DFT results

[HSE06] NbTaW2Si2 [Fmm2], on the lattice of HfTaW2Si2 (remark: without LO-TO splitting): highest zone-center phonon = 454 cm⁻¹
[HSE06] CsLuS2 [P63/mmc]: calculated smallest direct gap = 3.923 eV
[PBEsol] CuNb₅ [Cmmm]: volume = 16.7 Å³ per atom
[PBEsol+D3(BJ)] IO2F [Cc], +1% biaxial strain in the (010) plane (remark: doubtful: this method may have relaxed the cell to another structure than the given one; without LO-TO splitting): highest zone-center phonon = 773 cm⁻¹